First-principles data

formula  system  method  remark  result
adsorbed CH3CHOH on Ru(0001) with preadsorbed O at 9.8 atoms/nm²  1.02 nm² cell  rev-vdW-DF2  -  shortest bond from adsorbate C to surface Ru 2.17 Å; shortest bond from adsorbate O to surface Ru 2.18 Å; C-H bond length within the adsorbate 1.10 Å; C-C bond length within the adsorbate 1.51 Å; C-O bond length within the adsorbate 1.49 Å; O-H bond length within the adsorbate 0.98 Å
product complex of the gas-phase ligand exchange Cu(dmap)2 + BCl3 → Cu(dmap)Cl + BCl2OCH(CH2N(CH3)2)(CH3)  doublet; dmap: 1-dimethylamino-2-propoxide  ωB97M-V//ωB97X-D3(BJ)  not checked against measurements  enthalpy at 298 K relative to the separated reactants -217.1 kJ/mol
amorphous In-Ga-Zn-O (In:Ga:Zn = 3:2:1)  O atom (bonded to 2 In and 1 Ga; 3.06 Å from the defect) at an O vacancy (charge 0; the missing O was bonded to 4 In; nearest metals In at 1.7 Å, In at 2.1 Å, In at 2.1 Å, In at 2.3 Å and Ga at 3.3 Å)  LAK on r2SCAN geometries  such values missed their lab check; a learned potential made the glass  quadrupole coupling C_Q of ¹⁷O 4.44 MHz
amorphous SiO2 surface carrying 4.1 × 10¹⁴ OH/cm²  band of the Hf-N stretch of N bonded to two C and Hf (the highest in wavenumber of 3 such; one mode per cell) at the reacting site after the step O-H* + Hf(NEtMe)4 → O-Hf(NEtMe)3* + HNEtMe, 1.5 nm² cell  rev-vdW-DF2  not checked against measurements; one small patch, and a learned potential made the glass; the product may have lower forms  infrared intensity (per cell, field normal to the surface) 3.1 km/mol
amorphous In-Ga-Zn-O (In:Ga:Zn = 2:1:3)  random atom, defect-free  HSE06 ΔSCF on r2SCAN geometries  not checked against measurements; a learned potential made the glass  core-level O 1s binding-energy shift (relative to its element's mean in the defect-free film, mean over the 5 sites where it's bonded to 2 In, 1 Ga and 1 Zn) 0.10 eV; core-level O 1s binding-energy shift (relative to its element's mean in the defect-free film, mean over the 8 sites where it's bonded to 2 In and 2 Zn) -0.07 eV; core-level O 1s binding-energy shift (relative to its element's mean in the defect-free film, mean over the 6 sites where it's bonded to 3 In and 1 Zn) -0.14 eV; core-level O 1s binding-energy shift (relative to its element's mean in the defect-free film, mean over the 4 sites where it's bonded to 1 In, 1 Ga and 1 Zn) 0.06 eV; core-level O 1s binding-energy shift (relative to its element's mean in the defect-free film, mean over the 11 sites where it's bonded to 1 In, 1 Ga and 2 Zn) 0.21 eV; core-level O 1s binding-energy shift (relative to its element's mean in the defect-free film, mean over the 4 sites where it's bonded to 1 In and 3 Zn) -0.30 eV
bare Mo(110) slab  surface Mo atom (bonded to 10 Mo, and to W and Cl of the adsorbate; level with the adsorbate-free surface's top heavy atom) beside reacted WCl6 (split into Cl2W (on Mo) and 4 × Cl (on Mo)), coverage 0.89 per nm²  r2SCAN ΔSCF on r2SCAN+rVV10 geometries  its lab check passed, but had no case like this; other products may be lower  core-level Mo 3d5/2 binding energy (from the Fermi level, calibrated to one measured line) 227.72 eV; core-level Mo 3d5/2 binding-energy shift (relative to the substrate's own line) -0.17 eV; initial-state part of the Mo 3d5/2 shift (relative to the substrate's own line) -0.18 eV; final-state (screening) part of the Mo 3d5/2 shift (relative to the substrate's own line) 0.01 eV
amorphous gallium-zinc oxide (1:1 Ga:Zn)  Zn atom (bonded to 4 O at 1.93 to 2.05 Å), defect-free, quenched sample 6  HSE06 on r2SCAN geometries  such values missed their lab check; a learned potential made the glass  quadrupole coupling C_Q of ⁶⁷Zn 19.2 MHz
bare Ni(111)  Zn atom (in C2H5Zn; bonded to C, and to 3 Ni of the surface) of the adsorbed product of the step ZnEt2 → ZnEt* + Et*, coverage 1.20 per nm²  r2SCAN ΔSCF on r2SCAN+rVV10 geometries  not checked against measurements; the product may have lower forms  core-level Zn 2p3/2 binding-energy shift (relative to Zn bonded to 2 C in gaseous ZnEt2, after adding the adsorbate-free surface's work function) -2.51 eV; initial-state part of the Zn 2p3/2 shift (relative to Zn bonded to 2 C in gaseous ZnEt2, after adding the adsorbate-free surface's work function) 0.62 eV; final-state (screening) part of the Zn 2p3/2 shift (relative to Zn bonded to 2 C in gaseous ZnEt2, after adding the adsorbate-free surface's work function) -3.13 eV